Formula  Space group  Case  experimental value  Theory  Remark  Electron affinity [eV]
InGaNAs  P3m1  (11-20) surface, film thickness 7.5 Å  -  LDA  -  4.70
Zn5Se4Te  I-4m2  (100) surface, film thickness 8.1 Å  -  BLYP+D3(BJ)  -  3.35
InS  P63/mmc  sheet, 3 layers  -  HSE06  -  4.39
MgZnO2  P3m1  (11-20) surface, film thickness 9.8 Å  -  BLYP  -  3.28
HfSiO4  F-43m  (110) surface, 11.7 Å film  -  r2SCAN  -  4.48
BaSrF2Cl2  Imma  (110) surface, 6.5 Å film  -  PBE  -  1.50
InAlO3  P63/mmc  (10-10) surface, 11.3 Å film  -  LDA  -  4.70
beta-NaFeO2-type LiGaS2  -  (100) surface, film thickness 16.4 Å  -  PBE+D3(BJ)  -  3.66
MoWS4  C2/m  2D form, 2L  -  HSE06  -  3.98
WSSe  P-3m1  sheet, 1 layer  -  r2SCAN+rVV10  doubtful  3.33
CdO  -  (10-10) film, about 12 Å thick, with Mg for the outermost Cd  -  r2SCAN  -  4.45
KSn2AsBr2  P-6m2  (11-20) surface, film thickness 8.3 Å  -  SCAN  -  3.50
LiNbO3  C2/c  (001) surface, film thickness 4.9 Å  LiNbO3 (R3c): electron affinity = 1.5 eV  WC  -  3.34
Al2CO  P-6m2  (11-20) surface, film thickness 6.9 Å  -  r2SCAN+rVV10  -  2.75
SrCaPCl  P4/mmm  (110) surface, film thickness 9.1 Å  -  r2SCAN  -  2.34
delafossite CuInO2  -  (11-20) surface, film thickness 6.7 Å  -  PBE  -  4.45